{"compound": "(CH3)3CNH2(ads) → CH3C(CH2)(CH3)NH2(ads) + H(ads) on MeCp-covered Ru(0001) (1.9 MeCp/nm²)", "system": "slab cell with a surface area of 1.59 nm²", "method": "optB88-vdW//rev-vdW-DF2", "remark": "the same calculation in rev-vdW-DF2 missed its lab check on clean surfaces' barriers; any barrier to entering the layer is left out", "TS energy vs. gas-phase reactant [eV]": -0.41}
{"compound": "CH3OH* → CH3O* + H* on Mo(110) already carrying 7.1 × 10¹⁴ CO/cm²", "system": "slab cell with a surface area of 1.12 nm²", "method": "RPBE//rev-vdW-DF2", "remark": "the barrier may be too high, as the path starts above the reactants' lowest state; any barrier to entering the layer is left out", "TS energy vs. gas-phase reactant [eV]": 0.17}
{"compound": "elementary step cyclo[CH2CH2CH2CH2CH2]* → cyclo[CH2CH2CH2CH2CH]* + H* on the Rh(100) surface", "method": "RPBE//rev-vdW-DF2", "TS energy vs. gas-phase reactant [eV]": 0.98}